Simulation summary

- cubic Ca3SbO (#221): r2SCAN+rVV10 E_f -1.84 eV atom⁻¹
- hexagonal GaInTe2 (#187): HSE theoretical E_gap 0.92 eV
- (0001)-oriented rhombohedral NbNa2Se2 surface (#160): r2SCAN+rVV10 electron work function 3.59 eV
- orthorhombic GaNiTa (#63): r²SCAN shear modulus G 111 GPa, Young's modulus 283 GPa
- trigonal Zr4O2N3 (#164): r²SCAN volume 12.9 A^3/atom
- tetragonal AlCo6Ge (#123): r²SCAN net magnetic moment μ 1.15 Bohr magnetons per atom
- MgNi3B2 (P6222): r²SCAN E_f -0.40 eV atom⁻¹
- orthorhombic ZrMn2O6 (#60): r²SCAN E_f -2.57 eV atom⁻¹
- rhombohedral MgSO4 (#167), NM calculation: r²SCAN E_f -2.10 eV atom⁻¹; vs expt.: MgSO4 (orthorhombic): formation enthalpy = -1284.9 kJ/mol (298 K)
- orthorhombic AlCu2Te3 (#36): GGA-PBEsol shear modulus G 18 GPa, Young's modulus 49 GPa
- Heusler SnPd2Yb: r²SCAN ρ_calc 11.07 g cm⁻³, energy above the lowest-energy combination of other phases 17 meV atom⁻¹, atomization energy per atom 4.17 eV atom⁻¹, D(E_F) 1.55 per eV per atom
- triclinic Sn10Cd11Li18S38 (#1): HSE theoretical E_gap 2.73 eV
- (20-1)-oriented monoclinic Hf20Zn19N40 surface (#8): r²SCAN surface formation energy 1.61 J/m^2
- ThMo6S8 (R-3): r²SCAN ρ_calc 6.42 g cm⁻³, energy above the lowest-energy combination of other phases -29 meV atom⁻¹, atomization energy per atom 5.33 eV atom⁻¹
- Sc8Zr4Co2RuSnGe2 (Immm): r²SCAN net magnetic moment μ 0.00 Bohr magnetons per atom
- Sb4Se3 (R-3m): r2SCAN+D4 volume 28.7 A^3/atom